Relaxed structures from a DFT study of Si2H6 adsorbed on Si-terminated TaSi2(10-12) precovered with 7.9 CH3 per nm²

They can include metastable forms and reference structures, such as a clean host or a free molecule. Learned potentials proposed many of the starting structures, and made any amorphous part.

A slab (C12H42Si62Ta27), relaxed in rev-vdW-DF2 with the first 45 atoms held:
143
Lattice="14.3049 0 0 -4.6427 10.6756 0 0 0 27.5" pbc="T T F"
Si 10.787 1.638 6
Si 6.519 2.264 6.038
Si -0.298 5.197 6
Si 9.74 5.822 6.038
Si 2.923 8.755 6
Si -1.344 9.381 6.038
Si 13.721 0.529 6.488
Si 2.636 4.087 6.488
Si 5.857 7.646 6.488
Ta 8.317 0.564 6.88
Si 4.068 1.101 6.86
Ta 11.538 4.123 6.88
Si 7.289 4.66 6.86
Ta 0.454 7.681 6.88
Si 10.509 8.218 6.86
Ta 0.257 3.004 7.31
Ta 3.478 6.563 7.31
Ta 6.698 10.121 7.31
Ta 1.67 0.107 7.74
Ta 4.891 3.665 7.74
Ta 8.112 7.224 7.74
Si 9.069 3.049 7.759
Si -2.015 6.607 7.759
Si 1.205 10.166 7.759
Si 12.182 1.921 8.132
Si 1.098 5.48 8.132
Si 4.319 9.038 8.132
Si 6.761 2.045 8.581
Si 2.493 2.671 8.62
Si 9.981 5.604 8.581
Si 5.714 6.229 8.62
Si -1.103 9.162 8.581
Si 8.935 9.788 8.62
Si 9.695 0.936 9.069
Si -1.389 4.494 9.069
Si 1.831 8.053 9.069
Si 0.042 1.508 9.442
Si 3.263 5.067 9.442
Si 6.483 8.625 9.442
Ta 4.291 0.971 9.461
Ta 7.512 4.53 9.461
Ta 10.733 8.088 9.461
Ta 10.536 3.411 9.891
Ta -0.548 6.97 9.891
Ta 2.672 10.528 9.891
Si 5.068 3.479 10.305
Ta 0.876 4.092 10.277
Si 8.273 7.017 10.314
Ta 4.065 7.618 10.251
Si -2.834 10.553 10.297
Ta 11.968 0.531 10.395
Si 8.146 2.328 10.667
Si 11.407 5.868 10.713
Si 0.313 9.411 10.689
Si 12.812 3.124 11.097
Si 1.682 6.645 11.136
Si 2.712 2.487 11.239
Si 5.918 6.03 11.245
Si 4.941 10.209 11.168
Si 9.087 9.603 11.413
Si 5.67 1.401 11.728
Si 8.859 4.936 11.792
Ta 3.49 4.978 11.943
Si -2.229 8.465 11.912
Ta 0.347 1.471 11.956
Ta 6.663 8.458 11.982
Si 10.276 1.869 12.057
Si -0.711 5.513 12.215
Si 2.515 9.003 12.212
Ta 3.321 0.25 12.292
Ta 6.532 3.805 12.393
Ta 9.742 7.309 12.394
Ta 7.922 0.841 12.764
Si 1.155 4.019 12.842
Ta 11.21 4.32 12.791
Si 4.268 7.34 12.829
Ta 0.117 8.007 12.911
Si 12.34 1.196 13.146
Si 4.134 2.788 13.236
Si -3.633 10.009 13.308
Si 7.404 6.408 13.399
Si 8.851 3.125 13.538
Si 0.941 10.394 13.51
Si 2 6.335 13.727
Si -2.266 6.678 13.747
Si 4.755 9.537 13.721
Si -0.873 3.265 13.888
H 6.034 4.229 14.416
H 9.59 7.693 14.554
C 6.444 5.264 14.655
H 7.415 9.941 14.747
C 12.014 0.363 14.838
C 8.712 7.027 14.762
H 7.579 0.893 14.86
H 10.834 4.323 14.895
C 6.498 0.53 14.988
C 9.885 3.701 15.044
H 5.526 5.796 14.956
C 3.581 2.412 15.051
H 11.027 0.632 15.24
H 2.546 2.765 15.174
C 0.268 8.169 15.235
C -3.629 9.949 15.225
H 3.611 1.345 15.317
H 8.034 7.697 15.315
H 5.966 1.407 15.373
H 9.084 6.248 15.434
H 7.083 5.091 15.533
C 2.426 5.906 15.546
H 0.945 0.311 15.582
H 12.792 0.677 15.55
H 10.232 2.806 15.582
H 3.259 5.189 15.563
H 1.243 8.521 15.604
H -0.487 8.884 15.605
C 4.692 9.1 15.604
H -2.66 9.545 15.558
H 9.295 4.323 15.731
C -2.348 6.653 15.666
H 0.086 7.217 15.749
H 9.873 9.365 15.697
H 4.219 2.963 15.764
C -0.537 3.156 15.771
H 5.399 8.291 15.846
H 1.961 10.453 15.783
H 3.681 8.759 15.87
H 0.225 2.402 16.018
H -1.585 5.945 16.026
H 10.981 6.281 15.999
H -0.17 4.132 16.124
H 1.567 5.454 16.065
H 2.722 6.804 16.108
H -2.161 7.617 16.153
H 4.932 9.974 16.229
H 12.847 2.923 16.329
H 7.927 8.95 17.414
H 9.586 5.522 17.895
H 6.444 7.097 17.913
Si 7.566 7.931 18.445
Si 9.397 6.556 18.958
H 10.655 7.352 19.076
H 7.092 8.644 19.668
H 9.15 5.847 20.249

A slab (C12H42Si62Ta27), relaxed in rev-vdW-DF2 with the first 45 atoms held:
143
Lattice="14.3049 0 0 -4.6427 10.6756 0 0 0 27.5" pbc="T T F"
Si 10.787 1.638 6
Si 6.519 2.264 6.038
Si -0.298 5.197 6
Si 9.74 5.822 6.038
Si 2.923 8.755 6
Si -1.344 9.381 6.038
Si 13.721 0.529 6.488
Si 2.636 4.087 6.488
Si 5.857 7.646 6.488
Ta 8.317 0.564 6.88
Si 4.068 1.101 6.86
Ta 11.538 4.123 6.88
Si 7.289 4.66 6.86
Ta 0.454 7.681 6.88
Si 10.509 8.218 6.86
Ta 0.257 3.004 7.31
Ta 3.478 6.563 7.31
Ta 6.698 10.121 7.31
Ta 1.67 0.107 7.74
Ta 4.891 3.665 7.74
Ta 8.112 7.224 7.74
Si 9.069 3.049 7.759
Si -2.015 6.607 7.759
Si 1.205 10.166 7.759
Si 12.182 1.921 8.132
Si 1.098 5.48 8.132
Si 4.319 9.038 8.132
Si 6.761 2.045 8.581
Si 2.493 2.671 8.62
Si 9.981 5.604 8.581
Si 5.714 6.229 8.62
Si -1.103 9.162 8.581
Si 8.935 9.788 8.62
Si 9.695 0.936 9.069
Si -1.389 4.494 9.069
Si 1.831 8.053 9.069
Si 0.042 1.508 9.442
Si 3.263 5.067 9.442
Si 6.483 8.625 9.442
Ta 4.291 0.971 9.461
Ta 7.512 4.53 9.461
Ta 10.733 8.088 9.461
Ta 10.536 3.411 9.891
Ta -0.548 6.97 9.891
Ta 2.672 10.528 9.891
Si 5.063 3.464 10.305
Ta 0.874 4.09 10.273
Si 8.274 7.016 10.315
Ta 4.065 7.618 10.25
Si -2.825 10.556 10.322
Ta 11.97 0.535 10.394
Si 8.144 2.332 10.668
Si 11.406 5.871 10.714
Si 0.3 9.416 10.698
Si 12.806 3.131 11.099
Si 1.684 6.646 11.136
Si 2.706 2.468 11.212
Si 5.917 6.026 11.249
Si 4.947 10.208 11.163
Si 9.091 9.602 11.405
Si 5.67 1.395 11.728
Si 8.855 4.935 11.797
Ta 0.318 1.47 11.945
Ta 3.478 4.967 11.948
Si -2.222 8.481 11.924
Ta 6.666 8.455 11.979
Si 10.272 1.875 12.051
Si -0.712 5.51 12.214
Si 2.527 8.992 12.201
Ta 3.329 0.269 12.36
Ta 6.53 3.8 12.404
Ta 9.747 7.311 12.395
Ta 7.931 0.836 12.755
Si 1.148 4.003 12.833
Ta 11.207 4.323 12.793
Si 4.269 7.327 12.828
Ta 0.125 8 12.914
Si 12.323 1.227 13.156
Si 4.143 2.783 13.178
Si -3.659 10.02 13.317
Si 7.413 6.418 13.406
Si 8.848 3.12 13.544
Si 0.987 10.369 13.505
Si 1.988 6.308 13.73
Si -2.258 6.679 13.749
Si 4.759 9.522 13.716
Si -0.873 3.274 13.893
H 6.034 4.244 14.428
H 3.08 0.774 14.551
H 9.611 7.683 14.564
C 3.365 1.862 14.687
C 6.449 5.279 14.659
C 11.958 0.412 14.847
C 8.726 7.025 14.767
H 7.369 9.99 14.768
H 7.612 0.864 14.856
H 10.827 4.331 14.896
C 6.531 0.504 14.991
H 2.425 2.364 14.959
C 9.884 3.701 15.048
H 5.531 5.814 14.954
H 10.955 0.677 15.212
C 0.28 8.168 15.241
C -3.756 9.931 15.231
H 8.054 7.696 15.326
H 6.009 1.389 15.372
H 9.091 6.237 15.433
H 4.047 1.849 15.549
H 3.168 5.04 15.537
H 7.083 5.108 15.541
C 2.421 5.849 15.543
H 0.973 0.282 15.618
H 12.709 0.74 15.581
H 10.239 2.81 15.586
H 1.262 8.502 15.61
H -0.464 8.896 15.613
C 4.69 9.081 15.598
H -2.913 9.347 15.627
H 9.615 9.502 15.619
H 9.29 4.319 15.735
C -2.329 6.634 15.669
C -0.534 3.163 15.776
H 0.083 7.219 15.753
H 5.397 8.271 15.837
H 1.997 10.433 15.79
H 3.678 8.738 15.861
H 0.182 2.365 16.024
H -1.589 5.894 16.011
H 10.99 6.295 16.009
H -0.106 4.116 16.123
H 1.534 5.507 16.097
H 2.838 6.711 16.084
H -2.099 7.582 16.169
H 4.93 9.951 16.228
H 12.842 2.986 16.339
H 7.814 8.989 17.384
H 9.512 5.592 17.888
H 6.363 7.159 18.038
Si 7.513 8.01 18.472
Si 9.374 6.656 18.93
H 10.632 7.459 18.959
H 7.111 8.771 19.692
H 9.198 5.983 20.251

A slab (C12H42Si62Ta27), relaxed in rev-vdW-DF2 with the first 45 atoms held:
143
Lattice="14.3049 0 0 -4.6427 10.6756 0 0 0 27.5" pbc="T T F"
Si 10.787 1.638 6
Si 6.519 2.264 6.038
Si -0.298 5.197 6
Si 9.74 5.822 6.038
Si 2.923 8.755 6
Si -1.344 9.381 6.038
Si 13.721 0.529 6.488
Si 2.636 4.087 6.488
Si 5.857 7.646 6.488
Ta 8.317 0.564 6.88
Si 4.068 1.101 6.86
Ta 11.538 4.123 6.88
Si 7.289 4.66 6.86
Ta 0.454 7.681 6.88
Si 10.509 8.218 6.86
Ta 0.257 3.004 7.31
Ta 3.478 6.563 7.31
Ta 6.698 10.121 7.31
Ta 1.67 0.107 7.74
Ta 4.891 3.665 7.74
Ta 8.112 7.224 7.74
Si 9.069 3.049 7.759
Si -2.015 6.607 7.759
Si 1.205 10.166 7.759
Si 12.182 1.921 8.132
Si 1.098 5.48 8.132
Si 4.319 9.038 8.132
Si 6.761 2.045 8.581
Si 2.493 2.671 8.62
Si 9.981 5.604 8.581
Si 5.714 6.229 8.62
Si -1.103 9.162 8.581
Si 8.935 9.788 8.62
Si 9.695 0.936 9.069
Si -1.389 4.494 9.069
Si 1.831 8.053 9.069
Si 0.042 1.508 9.442
Si 3.263 5.067 9.442
Si 6.483 8.625 9.442
Ta 4.291 0.971 9.461
Ta 7.512 4.53 9.461
Ta 10.733 8.088 9.461
Ta 10.536 3.411 9.891
Ta -0.548 6.97 9.891
Ta 2.672 10.528 9.891
Ta 11.952 0.522 10.337
Si 5.06 3.459 10.319
Ta 0.877 4.087 10.312
Si 8.293 7.039 10.345
Ta 4.091 7.627 10.267
Si -2.817 10.563 10.321
Si 8.171 2.313 10.681
Si 11.395 5.891 10.675
Si 0.327 9.417 10.674
Si 1.697 6.656 11.122
Si 4.907 10.234 11.186
Si 2.661 2.456 11.307
Si 12.778 3.081 11.257
Si 5.929 6.001 11.288
Si 9.096 9.53 11.26
Si 5.639 1.367 11.688
Si 8.843 4.954 11.747
Si -2.187 8.453 11.786
Ta 0.272 1.37 11.96
Ta 3.501 4.986 11.955
Ta 6.656 8.553 11.97
Si 10.421 1.899 12.145
Si -0.738 5.517 12.111
Si 2.54 9.042 12.192
Ta 3.355 0.196 12.38
Ta 6.52 3.716 12.45
Ta 9.789 7.328 12.536
Ta 7.907 0.914 12.848
Ta 11.137 4.503 12.776
Si 4.279 7.395 12.826
Ta 0.161 8.022 12.788
Si 1.152 4.154 12.931
Si 12.203 0.272 13.081
Si -3.598 9.908 13.181
Si 4.103 2.782 13.271
Si 7.288 6.387 13.324
Si 8.927 3.228 13.458
Si 1.019 10.335 13.629
Si -2.09 6.752 13.733
Si 4.862 9.568 13.748
Si 2.062 6.425 13.769
H 11.861 2.749 14.239
H 8.97 0.493 14.295
Si 0.033 2.519 14.292
H -1.586 4.392 14.332
H 6.302 3.581 14.434
H 3.033 0.156 14.557
C 12.668 3.342 14.707
C -2.503 10.139 14.732
H 10.512 4.903 14.777
C 9.53 7.746 14.818
Si 6.883 2.118 14.922
C 12.038 0.352 15.011
C 9.703 4.13 14.956
H 0.231 8.222 14.95
H 8.679 8.427 14.976
C 3.612 2.982 15.107
H 5.615 6.045 15.129
H 2.629 3.459 15.152
C 6.702 6.215 15.15
H -2.089 9.225 15.165
C 0.701 9.24 15.175
H 11.106 0.842 15.334
H 9.268 6.811 15.341
H 8.927 4.743 15.428
H 10.375 8.166 15.378
H 7.374 9.987 15.361
H 1.562 0.016 15.484
H 12.88 0.848 15.504
H 4.334 3.661 15.585
C 2.376 6.159 15.644
C -1.82 6.627 15.643
C 4.682 9.164 15.617
H 3.569 2.046 15.672
H 10.101 3.41 15.681
H 7.153 5.373 15.692
H 6.908 7.143 15.703
H 1.614 8.996 15.731
H 12.441 3.435 15.781
H 3.324 5.64 15.836
H -0.92 6.008 15.798
H -0.029 9.708 15.848
H 7.897 2.734 15.869
H 4.982 8.14 15.87
H 3.621 9.299 15.879
C 0.646 2.321 16.099
H 1.559 5.565 16.083
H -1.635 7.589 16.139
H -2.669 6.146 16.154
H 2.405 7.125 16.167
H 5.255 9.868 16.237
H 1.61 1.833 16.254
H 0.698 3.323 16.557
H -0.117 1.759 16.662
Si 5.795 1.541 16.955
H 4.516 0.772 17.089
H 6.872 0.701 17.584
H 5.655 2.786 17.775

A slab (C12H42Si62Ta27), relaxed in rev-vdW-DF2 with the first 45 atoms held:
143
Lattice="14.3049 0 0 -4.6427 10.6756 0 0 0 27.5" pbc="T T F"
Si 10.787 1.638 6
Si 6.519 2.264 6.038
Si -0.298 5.197 6
Si 9.74 5.822 6.038
Si 2.923 8.755 6
Si -1.344 9.381 6.038
Si 13.721 0.529 6.488
Si 2.636 4.087 6.488
Si 5.857 7.646 6.488
Ta 8.317 0.564 6.88
Si 4.068 1.101 6.86
Ta 11.538 4.123 6.88
Si 7.289 4.66 6.86
Ta 0.454 7.681 6.88
Si 10.509 8.218 6.86
Ta 0.257 3.004 7.31
Ta 3.478 6.563 7.31
Ta 6.698 10.121 7.31
Ta 1.67 0.107 7.74
Ta 4.891 3.665 7.74
Ta 8.112 7.224 7.74
Si 9.069 3.049 7.759
Si -2.015 6.607 7.759
Si 1.205 10.166 7.759
Si 12.182 1.921 8.132
Si 1.098 5.48 8.132
Si 4.319 9.038 8.132
Si 6.761 2.045 8.581
Si 2.493 2.671 8.62
Si 9.981 5.604 8.581
Si 5.714 6.229 8.62
Si -1.103 9.162 8.581
Si 8.935 9.788 8.62
Si 9.695 0.936 9.069
Si -1.389 4.494 9.069
Si 1.831 8.053 9.069
Si 0.042 1.508 9.442
Si 3.263 5.067 9.442
Si 6.483 8.625 9.442
Ta 4.291 0.971 9.461
Ta 7.512 4.53 9.461
Ta 10.733 8.088 9.461
Ta 10.536 3.411 9.891
Ta -0.548 6.97 9.891
Ta 2.672 10.528 9.891
Si 5.058 3.465 10.3
Ta 0.877 4.095 10.277
Si 8.299 7.019 10.33
Ta 4.074 7.626 10.261
Si -2.838 10.541 10.305
Ta 11.971 0.525 10.398
Si 8.144 2.328 10.663
Si 11.403 5.878 10.721
Si 0.308 9.411 10.69
Si 12.815 3.13 11.1
Si 1.684 6.648 11.14
Si 2.708 2.486 11.245
Si 5.898 6.011 11.202
Si 4.932 10.225 11.171
Si 9.088 9.583 11.448
Si 5.662 1.395 11.72
Si 8.878 4.923 11.789
Ta 3.487 4.975 11.945
Ta 0.342 1.47 11.953
Si -2.263 8.459 11.974
Ta 6.639 8.485 11.974
Si 10.275 1.872 12.051
Si -0.711 5.519 12.207
Si 2.511 9.011 12.216
Ta 3.32 0.25 12.295
Ta 6.529 3.801 12.375
Ta 9.704 7.299 12.546
Ta 7.912 0.857 12.762
Si 1.148 4.012 12.845
Ta 11.21 4.321 12.788
Si 4.271 7.336 12.841
Ta 0.12 8.015 12.91
Si 12.334 1.149 13.126
Si 4.145 2.796 13.238
Si 7.276 6.308 13.174
Si -3.62 10.039 13.345
Si 8.859 3.128 13.535
Si 0.937 10.401 13.51
Si 1.99 6.327 13.73
Si 4.711 9.54 13.72
Si -2.229 6.637 13.776
Si -0.881 3.223 13.876
H 6.23 4.224 14.494
C 6.567 5.303 14.656
C 11.97 0.339 14.817
H 7.574 0.923 14.848
C 9.279 7.423 14.834
H 7.356 9.915 14.755
H 10.873 4.279 14.875
C 6.493 0.557 14.978
C 9.875 3.743 15.036
H 5.651 5.799 15.015
H 8.425 8.089 15.042
C 3.598 2.43 15.055
H 10.98 0.634 15.195
H 2.555 2.761 15.173
C 0.296 8.214 15.234
H 3.656 1.368 15.337
H 9.023 6.444 15.273
C -3.496 10.097 15.252
H 5.958 1.437 15.352
H 10.12 7.796 15.424
H 1.461 0.442 15.515
H 12.736 0.655 15.539
H 7.298 5.232 15.474
C 2.415 5.9 15.549
H 10.154 2.869 15.644
H 3.264 5.202 15.567
H 1.267 8.593 15.588
H -0.475 8.909 15.611
C 4.649 9.109 15.601
H -2.728 9.398 15.618
H 9.318 4.458 15.659
C -2.16 6.478 15.684
H 4.222 3.007 15.758
C -0.537 3.057 15.755
H 0.152 7.262 15.756
H 5.375 8.319 15.845
H 9.864 9.876 15.765
H 1.96 10.493 15.784
H -1.303 5.832 15.927
H 3.644 8.743 15.861
H 0.129 2.209 15.974
H -0.047 3.971 16.122
H 1.563 5.426 16.06
H 11.235 5.991 16.052
H 2.686 6.801 16.117
H -2.03 7.421 16.228
H 4.865 9.989 16.226
H 12.834 2.926 16.322
H 7.711 9.246 17.336
H 6.75 7.02 17.444
H 9.873 5.814 18.044
Si 7.569 8.027 18.184
H 10.772 8.05 18.342
Si 9.67 7.124 18.735
H 6.823 8.406 19.423
H 9.758 6.882 20.207

A slab (C12H42Si62Ta27), relaxed in rev-vdW-DF2 with the first 45 atoms held:
143
Lattice="14.3049 0 0 -4.6427 10.6756 0 0 0 27.5" pbc="T T F"
Si 10.787 1.638 6
Si 6.519 2.264 6.038
Si -0.298 5.197 6
Si 9.74 5.822 6.038
Si 2.923 8.755 6
Si -1.344 9.381 6.038
Si 13.721 0.529 6.488
Si 2.636 4.087 6.488
Si 5.857 7.646 6.488
Ta 8.317 0.564 6.88
Si 4.068 1.101 6.86
Ta 11.538 4.123 6.88
Si 7.289 4.66 6.86
Ta 0.454 7.681 6.88
Si 10.509 8.218 6.86
Ta 0.257 3.004 7.31
Ta 3.478 6.563 7.31
Ta 6.698 10.121 7.31
Ta 1.67 0.107 7.74
Ta 4.891 3.665 7.74
Ta 8.112 7.224 7.74
Si 9.069 3.049 7.759
Si -2.015 6.607 7.759
Si 1.205 10.166 7.759
Si 12.182 1.921 8.132
Si 1.098 5.48 8.132
Si 4.319 9.038 8.132
Si 6.761 2.045 8.581
Si 2.493 2.671 8.62
Si 9.981 5.604 8.581
Si 5.714 6.229 8.62
Si -1.103 9.162 8.581
Si 8.935 9.788 8.62
Si 9.695 0.936 9.069
Si -1.389 4.494 9.069
Si 1.831 8.053 9.069
Si 0.042 1.508 9.442
Si 3.263 5.067 9.442
Si 6.483 8.625 9.442
Ta 4.291 0.971 9.461
Ta 7.512 4.53 9.461
Ta 10.733 8.088 9.461
Ta 10.536 3.411 9.891
Ta -0.548 6.97 9.891
Ta 2.672 10.528 9.891
Ta 11.941 0.497 10.268
Si 5.056 3.469 10.347
Si 8.297 7.008 10.337
Ta 4.102 7.639 10.273
Si -2.814 10.594 10.321
Ta 0.88 4.082 10.393
Si 8.164 2.321 10.677
Si 11.344 5.869 10.679
Si 0.299 9.423 10.679
Si 1.718 6.666 11.075
Si 4.916 10.192 11.1
Si 12.786 3.076 11.231
Si 5.929 5.987 11.287
Si 9.146 9.566 11.345
Si 2.641 2.499 11.433
Si 5.585 1.376 11.815
Si 8.83 4.888 11.812
Si -2.258 8.506 11.811
Ta 6.713 8.541 11.942
Ta 0.223 1.35 11.981
Ta 3.521 5.034 11.955
Si -0.807 5.448 12.025
Si 10.317 1.9 12.092
Si 2.507 8.995 12.082
Ta 3.287 0.191 12.408
Ta 6.576 3.718 12.513
Ta 9.758 7.262 12.483
Ta 7.911 0.812 12.708
Ta 11.13 4.448 12.843
Si 4.399 7.6 12.832
Ta 0.158 7.896 12.774
Si 11.988 0.325 12.871
Si 1.226 4.979 13.216
Si 4.147 2.935 13.349
Si 7.298 6.401 13.301
Si -2.145 6.76 13.517
Si 1.004 10.244 13.497
Si -3.648 10.109 13.591
Si 5.166 9.943 13.745
Si 8.993 2.981 13.767
Si 13.035 2.195 13.938
Si 2.404 6.981 13.944
H 12.195 3.616 14.18
H 9.342 6.948 14.387
H 3.444 0.496 14.605
H 7.538 0.819 14.843
C 6.513 3.768 14.825
H -0.136 8.019 14.842
H 8.629 9.168 14.806
C -2.139 10.614 14.821
C 0.714 4.341 14.946
C 6.592 0.215 15.023
H 0.86 3.257 14.99
Si 10.197 5.686 14.972
C -1.075 7.378 14.982
H 5.714 4.449 15.145
C 6.764 6.701 15.112
C 9.633 9.501 15.104
C 3.66 2.848 15.199
H -0.343 4.55 15.165
H 5.664 6.683 15.163
H 2.61 2.561 15.297
H 6.295 2.785 15.258
H 7.414 4.119 15.345
H 1.918 0.658 15.412
H 7.112 7.701 15.399
H 10.122 1.67 15.479
H -1.835 9.787 15.469
H 5.978 0.882 15.645
C 9.393 2.486 15.581
H 3.778 3.853 15.629
H -0.742 6.507 15.56
H -1.698 8.008 15.624
H 10.137 8.686 15.642
C 5.391 9.696 15.643
H 2.283 10.034 15.626
H 1.337 4.798 15.727
C 12.968 1.927 15.849
H 4.262 2.151 15.797
H 7.133 5.974 15.84
H 11.14 6.533 15.806
C 2.719 6.965 15.83
H 9.532 10.35 15.796
H 6.439 9.858 15.941
H 5.114 8.683 15.959
H 12.331 1.075 16.125
H 3.422 6.173 16.131
H 3.153 7.929 16.134
H 8.531 2.118 16.157
H 9.884 3.277 16.163
H 4.766 10.412 16.195
H -0.331 1.752 16.258
H 12.559 2.826 16.332
H 1.78 6.831 16.389
Si 9.188 5.505 17.13
H 7.984 4.682 17.468
H 8.956 6.906 17.608
H 10.34 4.953 17.92
